DFT results

H interstitial in an amorphous In-Ga mixed oxide (In:Ga = 1:2 by moles of metal), 180-atom supercell, sample 2 by DD-PBE0 + transition-state theory with r2SCAN prefactors (remark: a learned potential made the glass; the activation energy is too high, to judge by measurements) → base-10 logarithm of the defect diffusivity in cm²/s at 100 °C in the +1 charge state -18.6, base-10 logarithm of the defect diffusivity in cm²/s at 200 °C in the +1 charge state -14.9, base-10 logarithm of the defect diffusivity in cm²/s at 300 °C in the +1 charge state -12.5, base-10 logarithm of the defect diffusivity in cm²/s at 400 °C in the +1 charge state -10.8
amorphous SiO2 with a surface OH density of 4.1 nm⁻², intact adsorbed H2O2, coverage = 0.69/nm2 by r2SCAN on r2SCAN+rVV10 geometries (remark: one small patch, and a learned potential made the glass; the surface is metastable, as it has a lower form) → adsorbate-induced vacuum level shift relative to the adsorbate-free surface 0.23 eV
[Ru(C2O4)(H2O)4] in aqueous solution, octahedral, singlet, ligand bound by 2 carboxyl O; ligand, in any protonation state: oxalate by ωB97M-V/SMD//B3LYP-D4 with no outer waters → HOMO energy level (E_HOMO) -7.756 eV, LUMO energy level (E_LUMO, potentially a diffuse state) 0.543 eV, continuum solvation energy -318.9 kJ mol⁻¹, electric dipole moment 26.78 D
tetragonal (P42/nmc) Hf0.5Zr0.5O2 with Mg on 3.12% of the cation sites and compensating vacancies on 1.56% of the O sites, clamped to the polar phase's (111) plane at +1% biaxial strain, in its own lowest orientation, one quasi-random Zr16Hf15MgO63 cell by r²SCAN (remark: the same calculation in r2SCAN+rVV10 missed its lab check; the tetragonal cell is distorted, and is tetragonal only on average) → εr^S (static, mean) 36.5, static permittivity normal to the film at fixed strain, with its fourfold axis at about 55° to the film's normal 33.6, lowest eigenvalue of the clamped static dielectric tensor 19.9, intermediate principal value of the clamped static dielectric tensor 41.7, greatest principal value of the static relative permittivity tensor at zero strain change 48.0
gas-phase dissociation Hacnac → CH3NHC(CH2)CHC(O)CH3 + H, parent molecule: 4-methylamino-3-penten-2-one by PBE0-D3(BJ)//ωB97X-D3(BJ) (remark: not checked against measurements) → 0 K bond dissociation energy 3.73 eV
amorphous InGaZnO4 of low density (5.53 g/cm³), O atom (bonded to 1 In, 1 Ga and 1 Zn; 3.93 Å from the defect) at an O vacancy holding one H (charge -1; as H on metal; the missing O was bonded to 1 In, 1 Ga and 2 Zn; nearest metals Zn at 1.9 Å, Ga at 1.9 Å, In at 2.3 Å, Zn at 2.4 Å and Ga at 3.5 Å) by r²SCAN (remark: not checked against measurements; a learned potential made the glass; it may ionize in a larger cell; metals trap two of the electrons, and in HSE06 such forms are almost never as stable as charge +1; without the cell's charged background, about 0.2 eV higher per unit of positive charge; with the core hole its sign may differ) → O 1s binding energy shift in the initial-state approximation, relative to the O mean in the pristine film 0.35 eV, O 1s binding energy shift without final-state effects, relative to the same atom in the absence of the defect -0.07 eV
gas-phase reaction SbCl2(NEtMe) → SbCl2 + NEtMe by r2SCAN-D4//PBE0-D3(BJ) (remark: not checked against measurements) → BDE at 298 K 212.2 kJ mol⁻¹
decomposition of surface-bound MoBr2 to surface-bound MoBr and bromine adatom on Mo(110) by rev-vdW-DF2 (remark: this method missed its lab check; the barrier may be too low, as DFT didn't follow the whole path) → activation energy from the adsorbed reactant 0.23 eV
scission of the Si-N bond of Si(OH)3-NHSiF3 (a Si3N4 model cluster) by HF2⁻ in aqueous solution, 3 additional explicit water molecules, 1 M etchant, associative mechanism by PBE0-D3(BJ)/SMD//B3LYP-D4 (remark: this method missed its lab check; the change with temperature is unreliable; a lower path may exist; ωB97M-V's Si-N barriers are far below those from measured etch rates) → log10 of the pseudo-first-order Eyring rate constant per bond in s⁻¹ at 80 °C and 1 mol/L etchant 0.2
Ni5Al3 [Cmmm], Al_Ni–V_Ni defect complex, with b the longer of the a and b axes by RPBE + transition-state theory with r2SCAN vibrations (remark: the same calculation in r2SCAN missed its lab check on diffusion in compounds) → log10 Dd ∥ c (defect diffusivity in cm²/s, T = 300 °C) -16.5
amorphous In-Ga-Zn-O (In:Ga:Zn = 1:3:2), Ga atom (bonded to 4 O; 3.12 Å from the defect) at an O vacancy holding one H (charge +1; as H on metal; the missing O was bonded to 1 In and 2 Ga; nearest metals Ga at 1.8 Å, In at 2.1 Å, Ga at 2.8 Å, Ga at 3.2 Å and Ga at 3.2 Å) by r²SCAN (remark: such values missed their lab check; a learned potential made the glass) → ⁷¹Ga NMR quadrupolar coupling parameter C_Q 17.3 MHz, electric field gradient asymmetry parameter 0.29
clean RuAl(110) slab, C atom (bonded to 3 H and Si; one of 6 alike) of intact adsorbed SiMe3(NHSiMe3), coverage = 1.00/nm2 by r2SCAN on r2SCAN+rVV10 geometries (remark: at best metastable, as a reacted form is lower) → ground-state partial charge on C from Bader analysis -0.75 e, full span of initial-state C 1s XPS shifts within the set of like atoms (highest − lowest) 0.42 eV
AlEt3 adsorbed on fluorinated wurtzite ZnO(10-10), with 11.9 F per nm², undissociated, 0.75 molecules/nm² by r2SCAN+rVV10 (remark: the surface is metastable, as it has a lower form; a bond of the surface opens) → slab deformation energy 1.77 eV, deformation energy of the adsorbate 1.62 eV, interaction term of the adsorption energy, with adsorbate and surface in their deformed geometries -5.29 eV, dispersion component of the adsorption energy from the nonlocal correlation functional -0.49 eV
hydroxylated α-Al2O3(0001), with 15.3 bridging OH per nm², band of the umbrella of CH3 bonded to O (mixed with the C-C stretch of CH bonded to two C; one mode per cell) at the reacting site after the step O-H* + Hf(MeCp)2Me(OMe) → O-Hf(MeCp)2(OMe)* + CH4, 1.4 nm² cell by rev-vdW-DF2 (remark: such values missed their lab check in r2SCAN+rVV10; the product may have lower forms) → ω_harm 1421 cm^-1
elementary step cyclo[CH(SiCl3)CHCHCHCH]* → C5H5* + SiCl3* on C49-TiSi2(021) (Si termination, cell axes a < c < b) by optB88-vdW//rev-vdW-DF2 (remark: not checked against measurements) → ΔE_rxn (species adsorbed separately) -0.18 eV
antipolar Pbca-HfO2 with 37.5% of the host cations replaced by titanium, no applied stress, one SQS realization with cell contents Hf20Ti12O64 by r2SCAN+rVV10 (remark: not checked against measurements) → shortest pseudocubic lattice parameter 4.873 Å, intermediate pseudocubic lattice parameter 4.956 Å, longest pseudocubic axis 5.123 Å
the reaction Rh(acac)3(g) + Al(CH3CH(CH2)CH3)3(g) → RhAl(s) + 3 CH2CCH2(g) + 6 C2H4(g) + 6 CO(g) + 6 H2(g), acac: acetylacetonate by ωB97M(2) with measured sublimation enthalpies and rev-vdW-DF2's formation energy of the solid (remark: the same calculation in ωB97M-V missed its lab check) → ΔHr at 298 K 14.57 eV
amorphous In-Ga-Zn oxide (In:Ga:Zn = 1:3:6), Zn atom (bonded to 4 O; 3.79 Å from the defect) at an O vacancy holding one H (charge +1; as H on metal; the missing O was bonded to 1 In, 2 Ga and 1 Zn; nearest metals Ga at 1.8 Å, Zn at 1.9 Å, In at 2.6 Å, Ga at 2.9 Å and Ga at 3.3 Å) by HSE06 on r2SCAN geometries (remark: such values missed their lab check; a learned potential made the glass; includes a lasting rearrangement of the glass) → ⁶⁷Zn quadrupole coupling C_Q (eQV_zz/h) 19.5 MHz
HfO2 glass, one He atom, in a ring of 5 Hf and 5 O atoms at the bottleneck of a single cell, with a closest contact of 1.95 Å (He–Hf), centered 0.93 Å from the nearest atom in the unperturbed amorphous structure by PBE0-D3(BJ) on r2SCAN+rVV10 geometries (remark: not checked against measurements; a learned potential made the glass; bonds of the glass change) → gas permeation barrier, taken as the maximum insertion energy along the easiest path through the glass with respect to the free gas 1.18 eV, migration energy Em (deepest site to the peak of the lowest-barrier path across the glass) 0.97 eV
interstitial molecular O2 in amorphous In-Ga-Zn-O with In:Ga:Zn of 5:1:6, mean over sites beside voids by HISS (remark: a learned potential made the glass; not checked against measurements, and a related check on crystals missed) → (0/-2) CTL below the CBM 0.96 eV, (0/-1) CTL below the CBM 1.19 eV, (-1/-2) CTL below the CBM 0.71 eV
Si dangling bond (backed by three O) with added H near the interface of nitrided SiO2 on Si(001), a-SiO2 side of interface 1, d = 5.9 Å by r²SCAN (remark: one site in one model; shallow levels aren't counted; a lower structure may be missing) → q for all EF within the Si band gap 0.00 e
single Au adatom on a suspended As monolayer with the buckled hexagonal structure by r2SCAN+rVV10+SOC (remark: such values missed their lab check) → (+1/0) CTL above the VBM 0.33 eV, (+1/0) CTL below the CBM 1.47 eV, (+1/0) charge transition level relative to the vacuum level -5.22 eV, (0/-1) CTL above the VBM 1.38 eV, (0/-1) CTL below the CBM 0.42 eV, (0/-1) charge transition level relative to the vacuum level -4.17 eV
isolated W adatom on Cu(110) by GGA-PBEsol (remark: the same calculation in r2SCAN+rVV10 missed its lab check on barriers; the adatom is metastable, as it's lower once it enters or rearranges the surface; functionals disagree on its spin) → Ed (hopping, easiest direction) 0.106 eV, adatom migration barrier for hopping in the second most favorable direction 2.198 eV, E_exch, barrier for swapping with a top-layer atom 0.106 eV
lead interstitial in amorphous Al2O3, charge +2, Fermi level at the gap centre, ⟨lowest-energy site⟩ averaged over the simulation cells by PBEsol on r2SCAN geometries (remark: not checked against measurements; a learned potential made the glass; the glass settled further in some cells; this method may prefer other sites) → E_sol vs. bulk Pb 1.70 eV, E_sol (ref. free Pb atom) -1.64 eV
initially clean Si(100)-p(2×2) with buckled dimers after adsorption of 13.5 Br atoms per nm², removal of one surface atom as SiBr3(g), 1.18 nm² surface cell by r2SCAN+rVV10 (remark: not checked against measurements; a rebuilt layer, which a real surface needn't reach; an upper bound) → energy cost of removal at the easiest site found, with any ligands abstracted from the surface 2.48 eV
MgAl2O4 spinel [Fd-3m], Co on Mg's site, with the pure elements as reservoirs by rev-vdW-DF2 with HSE06 band edges (remark: not checked against measurements) → E_form (EF at midgap) 4.43 eV, q minimizing the formation energy E_f(q) at EF = Eg/2 above the VBM 0.00 e
anatase (TiO2), substitutional Ir on the Ti site by r²SCAN → shortest Ir–O separation, defect charge +5 1.83 Å, off-center displacement of Ir (charge state +5) 0.01 Å, shortest Ir–O separation, defect charge +4 1.82 Å, off-center displacement of Ir (charge state +4) 0.08 Å, shortest Ir–O separation, defect charge 0 1.93 Å, off-center displacement of Ir (charge state 0) 0.05 Å
one W atom on free-standing pristine monolayer 1H-MoSe2 by HSE06+rVV10 on r2SCAN+rVV10 geometries (remark: not checked against measurements; the top is a crossing of two electronic states; assumes that the spin changes freely; a lower state that displaces an atom of the sheet isn't counted) → penetration barrier through the sheet from the most stable site 1.69 eV
monolayer Ga2Se3 in the α-In2Se3 structure, at -4% biaxial strain, in a form with sixfold metals and the middle anion centred (AbCaB), on the polar form's lattice by LDA (remark: not checked against measurements; the gap closes away from the polar form, so it's sensitive to the k-mesh) → relative energy (polar phase set to zero) 129.98 meV per 5-atom cell
reaction Rh(C2H4)2(acac)(g) + 2 (CH3)3CNH2(g) → Rh(s) + 2 CH2CNH(g) + 2 CH2CO(g) + 9/2 C2H6(g), acac: acetylacetonate by ωB97M-V with measured sublimation enthalpies (remark: this method missed its lab check) → ΔHr at 298 K 3.49 eV
atomic I adsorbed on Si-terminated tetragonal WSi2(112) by r2SCAN+rVV10//rev-vdW-DF2 (remark: the same calculation in rev-vdW-DF2 missed its lab check) → surface binding energy of the adsorbate, Eb (negative if bound) -2.84 eV, reaction energy of formation from gaseous HI and gaseous H2 -1.75 eV
low-k organosilicate glass (SiCOH) with a 1:3 CH3:Si ratio (Si30C10O55H30 supercell), reaction Si-O + NH3 → Si-NH2 + H-O of one molecule with one Si-O bond, for one 1.63 Å Si–O bond chosen for its low-energy transition state, attacked Si coordinated by 4 O, leaving O by 2 Si, Si–O–Si angle 126° by r2SCAN+rVV10 (remark: barely checked against measurements; the glass is a bond-switching model; probably about 0.2 eV too low, to judge by coupled cluster on molecules) → barrier height ΔE‡ relative to the infinitely separated molecule and glass 0.55 eV, transition-state energy above the molecule's lowest state beside the bond 0.98 eV